compound & symmetry & theory & STH level depth [eV] & EST(h⁺) [eV] \\
\hline
Cl10 Mg3 Rb4 & I4/mmm & r2SCAN+rVV10 & 2.51 & 0.72 \\